Calculated properties

r²SCAN with spin-orbit coupling predicts that Mg3SeS2 (space group P-3m1) has a r2SCAN Rashba fraction of the CBM spin texture of 0.00 % and a r2SCAN VBM valley splitting of 0.000 meV.